Within r2SCAN meta-GGA, Gd5Po2O10Cl3 (C2/m, No. 12) is found to have a volume of 18 Å³/atom.
Within r2SCAN meta-GGA, LaCuSnS3 (Pnma, No. 62) is found to have an electrons per atom (filled shells, La 5d) of 1.8, an electrons per atom (filled shells, La 4f) of 0.2, a band centre from the valence band top (filled shells, La 4f) of -1.88 eV, an electrons per atom (filled shells, Cu 3d) of 9.7, a band centre from the valence band top (filled shells, Cu 3d) of -1.91 eV and an electrons per atom (filled shells, Sn 5s) of 1.9.